Calculated properties

CAM-B3LYP gives Zr2SnS6 (space group P-3m1) (-2.4% biaxial strain in the (0001) plane) a calculated band gap of 4.22 eV.
optB88-vdW predicts that delta-SnAu has a calculated band gap of 0.00 eV. Measurements on it find a band gap of 0 eV (B8_1, a metal, no gap).
GLLB-SC predicts that PbSnCaSrTe$_4$ (space group P2/m, no. 10) (under uniaxial strain of +3% in the [010] direction) has a calculated band gap of 2.09 eV.
HSE06 gives VSe (vanadium monoselenide) (space group Cmcm, no. 63) a calculated band gap of 2.29 eV.